Computed values

NaCaBi (P-62m) by r2SCAN+rVV10 => volume 30.0 A^3/atom